Calculated properties

orthorhombic Bi2O5Sr2 in No. 62 was studied in r2SCAN, where its heat capacity per unit mass at constant volume and 298 K equals 0.285 J/g·K. rhombohedral DyOPZn in No. 166 was studied in r2SCAN, where its heat capacity per unit mass at constant volume and 298 K equals 0.318 J/g·K. orthorhombic HNaO4SiZn in No. 19 was studied in r2SCAN, where its heat capacity per unit mass at constant volume and 298 K equals 0.713 J/g·K. Within r2SCAN, monoclinic KLiO5Si2 in No. 4 is found to have a heat capacity per unit mass at constant volume and 298 K of 0.812 J/g·K. orthorhombic AgF7Sr3 in No. 63 was studied in r2SCAN, where its heat capacity per unit mass at constant volume and 298 K equals 0.498 J/g·K. monoclinic GeS3Si in No. 14 was studied in r²SCAN+rVV10, where its heat capacity per unit mass at constant volume and 298 K equals 0.543 J/g·K. Within r2SCAN, orthorhombic H2O2PRb in No. 62 is found to have a heat capacity per unit mass at constant volume and 298 K of 0.584 J/g·K. orthorhombic GdFe(CN)6·4H2O in No. 63 was studied in r²SCAN+rVV10, where its heat capacity per unit mass at constant volume and 298 K equals 0.887 J/g·K. rhombohedral Ba3MgS6U in No. 167 was studied in r²SCAN+rVV10, where its heat capacity per unit mass at constant volume and 298 K equals 0.296 J/g·K. α-O5SV in No. 85 was studied in r²SCAN+U+rVV10, where its heat capacity per unit mass at constant volume and 298 K equals 0.673 J/g·K. Within r2SCAN, tetragonal Ba4C2CuLiO10 in No. 121 is found to have a heat capacity per unit mass at constant volume and 298 K of 0.415 J/g·K. gasparite-(La) (AsLaO4) was studied in r2SCAN, where its heat capacity per unit mass at constant volume and 298 K equals 0.404 J/g·K. hexagonal As2BaO6 in No. 193 was studied in r2SCAN, where its heat capacity per unit mass at constant volume and 298 K equals 0.414 J/g·K. K2PtSe2 in Immm was studied in r²SCAN+rVV10, where its heat capacity per unit mass at constant volume and 298 K equals 0.278 J/g·K. C16H12MnN8 in C2/c was studied in r²SCAN+rVV10, where its heat capacity per unit mass at constant volume and 298 K equals 1.03 J/g·K. Within r2SCAN, monoclinic CuLaSe2 in No. 14 is found to have a heat capacity per unit mass at constant volume and 298 K of 0.268 J/g·K. Within r²SCAN+U, Cd2Mn3O8 in C2/m is found to have a heat capacity per unit mass at constant volume and 298 K of 0.460 J/g·K. Within r²SCAN+rVV10, rhombohedral MnPS3 in No. 148 is found to have a heat capacity per unit mass at constant volume and 298 K of 0.586 J/g·K. orthorhombic Br2Ga in No. 52 was studied in r²SCAN+rVV10, where its heat capacity per unit mass at constant volume and 298 K equals 0.315 J/g·K. monoclinic Cs2I6LiPu in No. 12 was studied in r²SCAN+rVV10, where its heat capacity per unit mass at constant volume and 298 K equals 0.192 J/g·K. orthorhombic Cs2MnO4 in No. 62 was studied in r²SCAN+U, where its heat capacity per unit mass at constant volume and 298 K equals 0.365 J/g·K. Within r2SCAN, orthorhombic O3Sr2Zn in No. 62 is found to have a heat capacity per unit mass at constant volume and 298 K of 0.447 J/g·K. Within r²SCAN+U, monoclinic LaO7Ti3 in No. 11 is found to have a heat capacity per unit mass at constant volume and 298 K of 0.533 J/g·K. Within r²SCAN+rVV10, alpha-Bi2O5Se is found to have a heat capacity per unit mass at constant volume and 298 K of 0.281 J/g·K. Within r2SCAN, monoclinic O7Sr2V2 in No. 12 is found to have a heat capacity per unit mass at constant volume and 298 K of 0.533 J/g·K. trigonal BaO6Sb2 in No. 162 was studied in r2SCAN, where its heat capacity per unit mass at constant volume and 298 K equals 0.352 J/g·K. Within r2SCAN, defect chalcopyrite Al2CdS4 in No. 82 is found to have a heat capacity per unit mass at constant volume and 298 K of 0.509 J/g·K. Within r²SCAN+rVV10, cubic BiK3Te3 in No. 198 is found to have a heat capacity per unit mass at constant volume and 298 K of 0.242 J/g·K. monoclinic AgAlCl5 in No. 15 was studied in r²SCAN+rVV10, where its heat capacity per unit mass at constant volume and 298 K equals 0.509 J/g·K. Within r²SCAN+U, orthorhombic ErMnO3 in No. 62 is found to have a heat capacity per unit mass at constant volume and 298 K of 0.361 J/g·K. Within r²SCAN+rVV10, orthorhombic Ba5Se4Te in No. 71 is found to have a heat capacity per unit mass at constant volume and 298 K of 0.217 J/g·K. Au2SeS in Cm was studied in r²SCAN+rVV10, where its heat capacity per unit mass at constant volume and 298 K equals 0.184 J/g·K.